Within hybrid DFT (HSE06), Sr5LuO12 [Cm] (close pair) is found to have a computed largest spacing between adjacent energy levels near the Fermi level of 4.218 eV and a computed ε(lowest unoccupied) − ε(highest occupied) of 4.218 eV.